DFT results

We ran PBEsol on HSE06 geometries on a Si dangling bond (backed by three O) with added F (charge 0; 2.9 Å into the amorphous SiO2 from the interface; nearest its centre are F at 0.8 Å, Si at 0.8 Å and O at 2.0 Å) in a stack of SiO₂/Si(001) interface (remark: atoms' shifts narrowly missed their lab check; one small model of the interface) and found that its initial-state Si 2p binding energy shift due to the defect, for a single atom 3.6 Å from the defect centre is 0.04 eV, its change in O 1s binding energy on introducing the defect (initial-state model, 3-atom average for the lower-valued of 2 kinds of site 3.6 Å from the defect centre) is -0.01 eV, its initial-state O 1s core-level shift (CLS) in binding energy due to the defect for a single atom at 3.6 Å from its centre (higher in value of 2 inequivalent sites there) is 0.04 eV, its initial-state Si 2p binding energy shift due to the defect, for a single atom 3.8 Å from the defect centre is 0.01 eV, its initial-state O 1s binding energy shift due to the defect, for a single atom 3.9 Å from the defect centre is -0.08 eV and its initial-state O 1s binding energy shift due to the defect, for a single atom 4.1 Å from the defect centre is 0.09 eV.